DFT results

Within PBEsol, MgAu<sub>5</sub>Zn<sub>2</sub> (I4/mmm) is found to have a frequency of the lowest Γ-point optical mode (negative values denote imaginary frequencies) of 60.82 cm-1.
NiPtCuAl<sub>5</sub> (P4mm) was studied in PET-OMat-S (machine-learned potential), where its frequency of the lowest Γ-point optical mode (negative values denote imaginary frequencies) equals 55.85 cm-1.
Within PET-OMAD-S (machine-learned potential), Cu<sub>2</sub>In<sub>4</sub>AsPSe<sub>4</sub> (C222) is found to have a frequency of the lowest Γ-point optical mode (negative values denote imaginary frequencies) of 45.76 cm-1.
Within MACE-MPA-0 (machine-learned potential), Ti2PdAuGa4 (Amm2) (remark: doubtful: it relaxed to a cell whose proportions differ from the given one's by over 8%) is found to have a frequency of the lowest Γ-point optical mode (negative values denote imaginary frequencies) of 60.68 cm-1.
Within PET-OMat-S (machine-learned potential), Co<sub>5</sub>GaAs (P4/mmm) is found to have a frequency of the lowest Γ-point optical mode (negative values denote imaginary frequencies) of 104.2 cm-1.
RbKNaSb (P6<sub>3</sub>mc) was studied in PBEsol, where its frequency of the lowest Γ-point optical mode (negative values denote imaginary frequencies) equals 37.90 cm-1.
PbCdSe2 (I-42d) was studied in SOGGA, where its frequency of the lowest Γ-point optical mode (negative values denote imaginary frequencies) equals 24.46 cm-1.
Within BEEF-vdW, Ga<sub>4</sub>Sb<sub>3</sub>N (Pm-3m) is found to have a frequency of the lowest Γ-point optical mode (negative values denote imaginary frequencies) of -258.0 cm-1.